| compound | space group | theory | remark | photon energy at which absorption reaches 1 per μm [eV] |
|---|---|---|---|---|
| NbKSe2 | P6_3/mmc, #194 | r2SCAN+rVV10 with independent particles and r2SCAN+rVV10's gap, where absorption reaches 1 per μm | by direct transitions alone, 0.37 eV above the indirect gap | 1.24 |